LiNbO2 (P63/mmc), Au substituting for Li, 1 in 8; GGA-PBEsol; calculated widest band gap in the vicinity of the Fermi level: 0.690 eV; calculated energy gap between occupied and unoccupied states: 0.690 eV